* interstitial F in the subsurface of Si-terminated IrSi(011), axes b < a < c, weakest-bound atom of a 5.1 F atoms/nm² adlayer (4 per cell), rest left on the surface, most stable site within 2.15 Å below the surface: BEEF-vdW on rescaled rev-vdW-DF2 geometries (remark: the same calculation in rev-vdW-DF2 missed its lab check on pure metals; a host atom moved far off its site) ΔE vs. F(ads) 3.85 eV
* reaction Ni(CH2CHCH2)(Cp)* → Ni(CH2CCH2)(Cp)* + H* on Si-terminated NiSi2(111) precovered with 5.2 I per nm², slab cell with a surface area of 1.15 nm²: optB88-vdW//rev-vdW-DF2 (remark: the same calculation in rev-vdW-DF2 missed its lab check on clean surfaces' barriers; it binds differently on the clean surface; the clean surface's value is doubtful) difference in gas-referenced transition-state energy between the covered and clean surfaces (covered − clean) 0.74 eV
* phosphorus in place of an molybdenum atom in amorphous MoN, arithmetic mean over sites: RPBE on r2SCAN geometries (remark: not checked against measurements; a learned potential made the glass) formation energy of the substitutional atom, bulk P and Mo references 1.54 eV
* Ge–Si bond cleavage in Ge(SiH₃)(OH)₂-SiH₃ (a cluster model of SiGe) by OH⁻ in aqueous solution, associative attack at 1 molar etchant, with 4 more water molecules included explicitly: ωB97M-V/C-PCM//B3LYP-D4 (remark: this method missed its lab check; the change with temperature is unreliable; ωB97M-V's barriers for Ge and SiGe are far above those from measured etch rates) log10 k (Eyring, per bond, k in s⁻¹, 80 °C, 1 M etchant) 1.9
* non-crystalline In–Ga–Zn oxide with [In]:[Ga]:[Zn] = 1:2:1, O atom (bonded to 3 In and 1 Ga at 1.97 to 2.27 Å), undefected host, quenched structure no. 8: r2SCAN with semicore states (remark: such values missed their lab check; a learned potential made the glass) oxygen-17 quadrupolar coupling C_Q -2.28 MHz
* wurtzite ZnO (space group P63mc), Cr on Zn's site, net spin 2 μB at charge +2 and 3 μB at charge +1: r²SCAN (remark: this method missed its lab check) (2+/+) defect level above the top of the valence band 0.92 eV, (2+/+) defect level below the bottom of the conduction band 0.34 eV
* Sb_n cluster (n = 3) on silylated α-cristobalite SiO₂(101) (OSiMe3 coverage 2.4 nm⁻², OH coverage 2.4 nm⁻²), lowest-energy geometry found, no chemical reaction with the support: GGA-PBEsol (remark: the same calculation in r2SCAN+rVV10 missed its lab check; the flat form isn't level) per-atom atomisation energy of the adsorbed cluster into gas-phase atoms, leaving the clean slab 2.08 eV
* wurtzite GaN (space group No. 186), N interstitial complexed with a P-for-N substitution, charge +1, C1 symmetry, local vibrational mode: the 2nd highest of 6 found about its light atoms: r²SCAN (remark: may lie within the host's longitudinal optical band) proportion of the vibrational mode's kinetic energy localised on the nitrogen of the defect 0.33, fraction of the mode's kinetic energy on a nearby N atom (larger contribution of 2 such atoms) 0.12, modal KE fraction (N neighbour, 1.74 Å from defect P) 0.10, modal KE fraction (nearby N, lower value of 2) 0.08, modal KE fraction (N neighbour, 1.78 Å from defect P) 0.07, proportion of the vibrational mode's kinetic energy localised on the phosphorus of the defect 0.04
* diamond-cubic Ge (space group Fd-3m), C on Ge's site next to a vacancy of Ge, at the measured lattice, charge -3, spin 1/2, about Cs symmetry, nucleus: Ge with 3 Ge at 2.50 to 2.51 Å, 4.12 Å from the atom with the most spin, mean of 2 alike: HSE (remark: the isotropic part lacks core polarization) principal HFCC A(⁷³Ge), smallest in magnitude -8.52 MHz, ⁷³Ge principal hyperfine coupling constant of intermediate magnitude -8.67 MHz, principal component of A(⁷³Ge) with the largest absolute value -9.66 MHz
* non-crystalline In–Ga–Zn oxide with [In]:[Ga]:[Zn] = 2:3:1, O atom (of a hydroxyl; neighbours Ga at 1.96 Å (which has 5 O), Ga at 2.09 Å (5 O), In at 2.19 Å (6 O); H at 0.989 Å; 0.99 Å from the defect) at interstitial H (charge +1; as a hydroxyl; nearest metals Ga at 2.6 Å, Ga at 2.6 Å, In at 2.7 Å, Zn at 2.8 Å and Ga at 2.8 Å): LAK ΔSCF on r2SCAN geometries (remark: a learned potential made the glass; includes a lasting rearrangement of the glass; without the cell's charged background, about 0.2 eV higher per unit of positive charge) O 1s core-level binding energy shift relative to the O average in the defect-free film 1.34 eV
* product complex of the gas-phase ligand exchange Cu(dmap)2 + SiH2I2 → Cu(dmap)I + SiH2IOCH(CH2N(CH3)2)(CH3), doublet; dmap: 1-dimethylamino-2-propoxide: ωB97X-D3(BJ) interatomic distance R(Cu-N) for the bond cleaved during the reaction 2.14 Å, Mayer bond order (MBO) of the Cu–N bond cleaved during the reaction 0.45, interatomic distance R(Si-I) for the bond cleaved during the reaction 3.61 Å, Mayer bond order (MBO) of the Si–I bond cleaved during the reaction 0.09, r(Cu–I) for the bond made in the reaction 2.56 Å, bond order (Mayer) of the Cu–I bond formed on going from reactants to products 0.83
* hexagonal Co (space group No. 194), P diffusing interstitially, FM, fastest axis, in the (001) plane, p_PH₃ = p_H₂ = 1 bar, dilute approx., compound phases excluded: PBEsol + harmonic transition-state theory on rescaled RPBE geometries and vibrations (remark: not checked against measurements) base-10 logarithm of the permeability in atoms per meter per second at 100 °C -5.7, base-10 logarithm of the permeability in atoms per meter per second at 400 °C 7.5, base-10 logarithm of the permeability in atoms per meter per second at 800 °C 13.8
* tin solute at the Σ3[11̄0](111) symmetrical tilt grain boundary in body-centered cubic tungsten, solute at the most compressed W site of the GB, 1 atom per 0.70 nm²: r²SCAN (remark: this method missed its lab check) E_seg relative to a substitutional site in bulk W (negative if bound) -0.67 eV
* zinc-blende Si₀.₅Ge₀.₅, Hg-for-Si substitution, an ordered alloy, charge +1, spin 3/2, about Td symmetry, nucleus: Ge with 4 Si at 2.40 Å, 6.08 Å from the atom with the most spin, mean of 12 alike: PBEsol on HSE06 geometries (remark: the ground state is unsure; probably depends on the cell's size; sensitive to the k-mesh; the isotropic part lacks core polarization) ⁷³Ge isotropic HF parameter a -1.32 MHz, uniaxial part (A∥ − A_iso)/2 of the Ge-73 hyperfine tensor -0.57 MHz
* non-crystalline In–Ga–Zn oxide with [In]:[Ga]:[Zn] = 3:1:1, O atom (bonded to 2 In, 1 Ga and 1 Zn; to 2 In and 1 Ga without the defect; 3.63 Å from the defect) at interstitial H (charge -1; as a hydroxyl; nearest metals Zn at 2.4 Å, Zn at 2.7 Å, In at 2.7 Å, In at 2.9 Å and In at 2.9 Å): r²SCAN (remark: such values missed their lab check; a learned potential made the glass; metals trap two of the electrons, and in HSE06 such forms are almost never as stable as charge +1; includes a lasting rearrangement of the glass) oxygen-17 quadrupolar coupling C_Q 1.92 MHz, electric field gradient asymmetry parameter 0.59
* reaction Si₃H₈* → SiH₃SiH₂SiH₂* + H* on Co/Si-terminated CoSi(100) precovered with 1.9 (EtCp) per nm², slab cell with a surface area of 1.56 nm²: r2SCAN+rVV10//rev-vdW-DF2 (remark: the same calculation in rev-vdW-DF2 missed its lab check on clean surfaces' barriers; the barrier may be too low, as DFT didn't follow the whole path; the slab's lower magnetic state isn't used; the clean surface's cell may differ in width; the clean surface's value is doubtful) difference in gas-referenced transition-state energy between the covered and clean surfaces (covered − clean) 0.82 eV
* non-crystalline Ga-Zn oxide of metal composition Ga:Zn = 1:2, O atom (bonded to 2 Ga and 2 Zn; 2.85 Å from the defect) at an O vacancy holding two H (charge +2; as one H on metal and a hydroxyl; the missing O was bonded to 2 Ga and 1 Zn; nearest metals Ga at 1.9 Å, Ga at 1.9 Å, Ga at 2.9 Å, Zn at 3.0 Å and Zn at 3.3 Å): r²SCAN (remark: such values missed their lab check; a learned potential made the glass) oxygen-17 quadrupolar coupling C_Q -1.69 MHz, electric field gradient asymmetry parameter 0.82
* reactant complex of the gas-phase protolysis Ru(Me-amd)2(CO)2 + HN(CH3)2 → Ru(N(CH3)2)(Me-amd)(CO)2 + HMe-amd, singlet; HMe-amd: N,N'-dimethylacetamidine, Me-amd: N,N'-dimethylacetamidinate: ωB97M-V//ωB97X-D3(BJ) (remark: not checked against measurements) enthalpy change from the free reactants at 298 K -45.4 kJ mol⁻¹
* oxygen vacancy in amorphous mixed In–W oxide, metal ratio In:W = 5:1, 6-site average, 3 In around the O site, Fermi level at the CBM, chemical potential from ½O₂: HSE (remark: a learned potential made the glass; not checked against measurements; single trapped electrons weren't searched, and may be lower in hybrids) ΔEf (charge +2) 3.45 eV
* MoCl5 adsorbed on Si-terminated Mo3Si(110) precovered with 17.7 Mo per nm², 1.35 nm² cell: RPBE//rev-vdW-DF2 (remark: the same calculation in rev-vdW-DF2 missed its lab check on clean surfaces; an adsorbed state may be short-lived; it may split as it lands) adsorption energy E_ads (negative = bound) -5.97 eV
* CHCHCHC* dissociating to CHCHCC* + H* on Al/Cu-terminated η2-CuAl(001) (b < c < a): optB88-vdW//rev-vdW-DF2 (remark: not checked against measurements) reaction energy relative to isolated adsorbed species, without coadsorbate interactions 0.54 eV
* 2-atom Bi cluster on the β-Si₃N₄(101̄0) surface with NH₂ and NH groups at 4.5 and 4.5 per nm², respectively, lowest-energy geometry found, no chemical reaction with the support: HSE06+D3(BJ)//r2SCAN+rVV10 (remark: the same calculation in r2SCAN+rVV10 missed its lab check; may include a change of the surface itself) per-atom dissociation energy of the supported cluster into isolated adatoms 1.24 eV, detachment energy of one atom to an isolated adatom 2.48 eV, per-atom atomisation energy of the adsorbed cluster into gas-phase atoms, leaving the clean slab 1.75 eV
* CH₃CH₂O on PF₃-precovered Ru(0001) (2.9 PF₃/nm²), slab cell with a surface area of 1.02 nm²: RPBE//rev-vdW-DF2 (remark: the same calculation in rev-vdW-DF2 missed its lab check on clean surfaces) formation energy relative to CH₄(g), H₂O(g) and H₂(g) 1.95 eV, adsorption energy relative to that on the clean surface (positive = destabilized) 0.11 eV
* short-circuited TaN(111)/wz-Al₀.₈₆Sc₀.₁₄N(0001)/TaN(111) heterostructure with each electrode terminated by its N plane, 8 cation layers thick, ordered alloy with zigzag minority-cation chains, rock-salt TaN strained to match the film, abrupt single-domain model, interface with the polarization pointing toward it: r2SCAN+rVV10 (remark: not checked against measurements; an electrode reconstructed) out-of-plane separation Δz between the film's outermost cations and the electrode's terminating plane 1.89 Å, corrugation of the electrode plane nearest the film 0.29 Å, net Bader charge on the half of the electrode adjacent to the interface -5.08 e/nm², ⟨q_Bader⟩ of the film's outermost N atoms -2.30 e, maximum vertical offset Δz of the film's N from its outermost cations (positive toward the electrode) -0.47 Å